First-principles data

Calculations on SnGe2O6 [C2/c] with r2SCAN yield a total magnetic moment per atom of 0.00 Bohr magnetons per atom.

With PBEsol, we obtain for Ga2BiSb [I-42d] a total magnetic moment per atom of 0.00 Bohr magnetons per atom.

With r2SCAN, we obtain for Sr2EuCu3O7 [Pmmm] a total magnetic moment per atom of 0.00 Bohr magnetons per atom.

With r²SCAN+U, we obtain for BiMg2MnO6 [P1] a total magnetic moment per atom of 0.00 Bohr magnetons per atom.

Calculations on Ca3HgO4 [Pmmn] with r2SCAN yield a total magnetic moment per atom of 0.00 Bohr magnetons per atom.

With r2SCAN, we obtain for Ca2CoIrO6 [P21/c] a total magnetic moment per atom of 0.00 Bohr magnetons per atom.

With r2SCAN, we obtain for Pd5Hg2In [I4/mmm] a total magnetic moment per atom of 0.00 Bohr magnetons per atom.

With r²SCAN+rVV10, we obtain for Mg2GeSiN4 [Pmn21] a total magnetic moment per atom of 0.00 Bohr magnetons per atom.

Calculations on Be2Ge2AsP3 [C2] with HSE06 yield a total magnetic moment per atom of 0.00 Bohr magnetons per atom.

Calculations on MnFe4Ga [P-1] with r2SCAN yield a total magnetic moment per atom of 2.31 Bohr magnetons per atom.

With r²SCAN+rVV10, we obtain for anti-K2NiF4-type Sr4P2O a total magnetic moment per atom of 0.00 Bohr magnetons per atom.

Calculations on YZnGe [P63/mmc] with r2SCAN yield a total magnetic moment per atom of 0.00 Bohr magnetons per atom.